First-principles data

| formula | space group | functional | remark | result |
|---|---|---|---|---|
| GaNi2Zn | P4/mmm, #123 | PET-OMat-S (machine-learned potential) | - | elastic stiffness c44 94.87 GPa; isotropic Poisson ratio (VRH) 0.342; longitudinal sound speed in the polycrystalline material 5.100 km/s; polycrystalline shear wave velocity 2.498 km/s; elastic-constant Debye temperature T_D 363.2 K |
| C4TiV4 | I4/m, #87 | PET-OMAD-S (machine-learned potential) | - | elastic stiffness c44 117.9 GPa; isotropic Poisson ratio (VRH) 0.238; longitudinal sound speed in the polycrystalline material 8.898 km/s; polycrystalline shear wave velocity 5.214 km/s; elastic-constant Debye temperature T_D 802.7 K |
| ZrSi2C3 | I-4m2 | PET-OMAD-S (machine-learned potential) | doubtful: the cell is unstable against strain in DFT | elastic stiffness c44 13.38 GPa; isotropic Poisson ratio (VRH) 0.385 |
| MoNTi | P4/nmm, #129 | PET-OMat-S (machine-learned potential) | - | elastic stiffness c44 104.4 GPa; isotropic Poisson ratio (VRH) 0.285; longitudinal sound speed in the polycrystalline material 7.401 km/s; polycrystalline shear wave velocity 4.057 km/s; elastic-constant Debye temperature T_D 588.6 K |
| AgCs2F5 | P4/mmm, #123 | PET-MAD-S 1.6 (machine-learned potential) | - | elastic stiffness c44 9.84 GPa; isotropic Poisson ratio (VRH) 0.303; longitudinal sound speed in the polycrystalline material 2.665 km/s; polycrystalline shear wave velocity 1.418 km/s; elastic-constant Debye temperature T_D 168.0 K |
| GeLi2Te4Zn | I-42m, #121 | PET-MAD-S 1.6 (machine-learned potential) | - | elastic stiffness c44 16.56 GPa; isotropic Poisson ratio (VRH) 0.281; longitudinal sound speed in the polycrystalline material 3.290 km/s; polycrystalline shear wave velocity 1.816 km/s; elastic-constant Debye temperature T_D 195.3 K |
| CeCuOSe | P4/nmm, #129 | MACE-MPA-0 (machine-learned potential) | - | elastic stiffness c44 21.52 GPa; isotropic Poisson ratio (VRH) 0.315; longitudinal sound speed in the polycrystalline material 3.991 km/s; polycrystalline shear wave velocity 2.073 km/s; elastic-constant Debye temperature T_D 265.9 K |
| Ca2KP2Rb | P4mm, #99 | PET-OMat-S (machine-learned potential) | - | elastic stiffness c44 5.06 GPa; isotropic Poisson ratio (VRH) 0.307; longitudinal sound speed in the polycrystalline material 4.043 km/s; polycrystalline shear wave velocity 2.133 km/s; elastic-constant Debye temperature T_D 222.2 K |
| BaCu2S4Si | I-42m, #121 | MACE-MPA-0 (machine-learned potential) | - | elastic stiffness c44 22.59 GPa; isotropic Poisson ratio (VRH) 0.406; longitudinal sound speed in the polycrystalline material 4.102 km/s; polycrystalline shear wave velocity 1.635 km/s; elastic-constant Debye temperature T_D 198.6 K |
| Ca2PtSe | P4/mmm | PET-MAD-S 1.6+D3(BJ) (machine-learned potential) | - | elastic stiffness c44 16.84 GPa; isotropic Poisson ratio (VRH) 0.268; longitudinal sound speed in the polycrystalline material 3.836 km/s; polycrystalline shear wave velocity 2.159 km/s; elastic-constant Debye temperature T_D 245.5 K |
| AlSSbSi | P3m1, #156 | MACE-MPA-0+D3(BJ) (machine-learned potential) | - | elastic stiffness c44 8.76 GPa; isotropic Poisson ratio (VRH) 0.333 |
| CdIn2Sr3 | P4/mmm, #123 | PET-OMat-S (machine-learned potential) | - | elastic stiffness c44 24.79 GPa; isotropic Poisson ratio (VRH) 0.276; longitudinal sound speed in the polycrystalline material 3.053 km/s; polycrystalline shear wave velocity 1.697 km/s; elastic-constant Debye temperature T_D 173.9 K |